Crystal; Functional; Remark; Work function Φ of the detached electrode [eV]; W_sep (unrelaxed) [J m⁻²]
ZrO2 covered by MgNi; r²SCAN; a learned potential made the glass; 3.43; 2.16